DFT results

* CaEuNH (R-3m): BEEF-vdW formation energy from the elements -0.78 eV per atom
* Rb2GeO3 (Cmc21, orthorhombic): r2SCAN+U mass density 4.01 g/cm^3
* palmierite-type Pb3V2O8: PBE mass density 7.22 g/cm^3, energy relative to competing phases 30 meV/atom, E_coh 5.31 eV per atom
* cubic perovskite KUO3: r2SCAN shear modulus of elasticity 72 GPa, Young's modulus of elasticity 185 GPa